Compound	Symmetry	Case	Theory	Remark	Result
hexagonal Y3InN2	#194	gadolinium-on-yttrium substitution (Gd_Y) (6-fold site), 1 in 18	HSE12	-	density of states within about 0.4 eV of the Fermi level 0.260 states/eV per atom; spin polarisation near the Fermi level -0.10 %; net spin moment of the cell 7.432 μB; largest spin moment on one atom 7.020 μB
orthorhombic HfVO4	#47	-	PBEsol	-	bulk modulus 224 GPa
hexagonal Mg2InN	#194	-	PBEsol	without LO-TO splitting	highest zone-center phonon frequency 489 cm-1
orthorhombic Sc3Ir2Cu	#65	neutral scandium monovacancy (V_Sc) (14-fold site), 24-atom cell	r2SCAN	-	mean outward shift of the defect site's first shell of neighbours 0.010 Å; largest shift of a host atom 0.225 Å
(10-10) hexagonal GdPdIn surface	#189	13.1 Å film	r2SCAN	-	surface energy 1.33 J/m2
D019 Ti3In	P63/mmc	Ta substituting for Ti, 1 in 18	PET-OMat-S (machine-learned potential)	-	substitution energy 0.35 eV
monoclinic CuAgZnZrSe4	#5	-	HSE06	-	computed band gap 1.82 eV
tetragonal Ag6SnSb	#123	-	WC	doubtful	density of states within about 0.4 eV of the Fermi level 0.274 states/eV per atom